Calculated properties

Compound; Theory; Distance to the nearest Nb atom (at the easiest hop's saddle) [Å]; Height above the clean surface's outermost atom (at the easiest hop's saddle) [Å]; Bader charge (at the easiest hop's saddle) [e]; Magnitude of its Hirshfeld spin moment (at the easiest hop's saddle) [μB]
lone Rh ad-atom on Nb(110); r²SCAN+rVV10; 2.40; 1.82; -0.89; 0.00